DFT results

SiN2 (space group Pa-3); DD-RSH-CAM; theoretical band gap: 7.59 eV
rhombohedral Cd₂YAsO₆ (space group R3); vdW-DF-cx; theoretical band gap: 1.76 eV
B5N3PAs (space group Imm2), at 4 GPa; evGW0@r2SCAN; theoretical band gap: 1.32 eV
monoclinic ordered In₀.₅Al₀.₂₅Ga₀.₂₅S (space group C2); evGW0@PBEsol; theoretical band gap: 1.04 eV
rhombohedral ordered Ba₀.₈Sr₀.₂Te (space group R3̄m); sX-LDA; theoretical band gap: 1.95 eV
tetragonal Ba₂SrRuO₆ (barium strontium ruthenium oxide) (space group I4/m), ε_biax = -0.5% in the (001) plane; DFT (PBEsol) (remark: not the ground state); theoretical band gap: 0.00 eV
hexagonal burnt lime (space group P6₃mc); HSE06 hybrid DFT; theoretical band gap: 4.61 eV [experiment: CaO (NaCl type, Fm-3m): band gap = 7.0 eV (approximate value)]
hexagonal PdAg intermetallic (space group P6̄m2); TPSS; theoretical band gap: 0.00 eV